Formula & System & Functional & Remark & Sole stable charge state within the InAs band gap [e] \\
\hline
O monovacancy near the interface of Al$_2$O$_3$-capped, In-terminated InAs(001) & 1.8 Å into the amorphous Al2O3 from interface 2, the lower cation-terminated (001) face of InAs against Al2O3, at a site bonded to 3 Al & DFT-HSE06 & one site in one model; shallow levels aren't counted; the defect moves or rebonds away from this site; a lower structure may be missing & 2 \\
In_As near the HfO$_2$/In-terminated InAs(001) interface & 8.2 Å into the InAs from interface 1, the upper cation-terminated (001) face of InAs against HfO2, at a site bonded to 4 In & DFT-r2SCAN & one site in one model; shallow levels aren't counted & 1 \\